DFT results

| Crystal | Space group | Case | Method | Remark | Electron affinity [eV] | expt. |
|---|---|---|---|---|---|---|
| (001)-oriented Ge1 O4 Si1 surface | P2$_1$, no. 4 | 7.0 Å film | PBEsol | - | 5.1 | - |
| (11-20)-oriented Al2 P1 Sb1 surface | R3m, no. 160 | 4.1 Å film | SCAN | - | 3.7 | - |
| (11-20)-oriented Al1 Ga1 N1 P1 surface | R3m, no. 160 | 7.1 Å film | HSEsol | - | 4.2 | - |
| (111)-oriented C surface | Fd-3m, no. 227 | 16.5 Å film, hydrogen-capped | PBE+D3(BJ) | - | 0.8 | - |
| (111)-oriented Cs2 Ge1 I6 surface | Fm-3m, no. 225 | 19.6 Å film | HSE06+D3(BJ) | - | 5.8 | - |
| In2 Se1 Te1 | P6$_3$mc, no. 186 | 2D slab, 1 layer | r²SCAN+D3(BJ) | doubtful | 4.0 | - |
| scandium aluminum nitride ScAlN$_2$ | P3m1, no. 156 | (11-20) face, 6.7 Å film | LDA | - | 2.4 | - |
| Al3 As1 P2 | - | thin film exposing the (100) face, about 8 Å thick ({110} on the underlying cubic axes) | PBEsol | - | 4.4 | - |
| Ga4AlN5 | I-4 | (100) surface, 7.1 Å film | PBEsol | - | 5.7 | - |
| rubidium oxide RbO | Immm, no. 71 | (100) face, 4.2 Å film | TPSS | - | 0.8 | - |
| indium telluride InTe | R3m, no. 160 | 2D slab, 3 layers | PBE0@PBE | doubtful | 3.7 | - |
| yttrium lutetium chloride YLuCl$_6$ | C2, no. 5 | 2D slab, 2 layers | PBE+D3(BJ) | - | 3.3 | - |
| actinium nitride AcN | P6$_3$mc, no. 186 | (10-10) face, 3.7 Å film | PBEsol | - | 1.8 | - |
| (010)-oriented wurtzite-derived ZnSiN$_2$ surface | - | 9.5 Å film | PBE+D3(BJ) | - | 3.5 | - |
| CdZnAsI | R3m | (11-20) surface, 4.4 Å film | PBE | - | 3.2 | - |
| HfGeTe4 | Cmc21 | (110) surface, 7.7 Å film | LDA | - | 4.4 | - |
| CuInSTe | R3m | (11-20) surface, 6.3 Å film | PBEsol | - | 4.7 | - |
| zinc-blende AlAs | F-43m | (110) surface, 10.0 Å film | WC | - | 4.6 | AlAs (zincblende, F-43m): electron affinity = 3.5 eV (298 K) |
| gallium aluminum nitride GaAlN$_2$ | P3m1, no. 156 | (11-20) face, 7.9 Å film | HSE06@PBE | - | 3.1 | - |
| orthorhombic SiP | Cmc2$_1$, no. 36 | 2D slab, 2 layers | LDA | - | 4.3 | - |
| As2 Se3 | P2$_1$/c, no. 14 | 2D slab, 1 layer | PBE+D3(BJ) | - | 3.8 | - |
| (11-20)-oriented Mg5 S4 Se1 surface | R3m, no. 160 | 6.0 Å film | r2SCAN | - | 2.7 | - |
| lithium gallium sulfide LiGaS$_2$ | Pna2$_1$, no. 33 | (100) face, 6.5 Å film | PBE+D3(BJ) | - | 3.6 | - |
| (101)-oriented Na4 S1 Se1 surface | P4/mmm, no. 123 | 11.5 Å film | r2SCAN | - | 1.3 | - |